DFT results

| Crystal | Space group | Theory | Remark | Result |
|---|---|---|---|---|
| Sn4Si5Ge | No. 44 | DFT-PBEsol | - | incompressibility 64 GPa |
| Ag2CuSnS4 | Fmm2 | DFT-PBEsol | - | incompressibility 71 GPa |
| AlTeSe | P1 | hybrid DFT (HSE06) | doubtful: it includes the strain energy of another functional's geometry | formation energy -0.5 eV per atom |
| Y4SiGe3O14 | Pm | DFT-PBEsol | - | average electron effective mass 0.49 m₀ |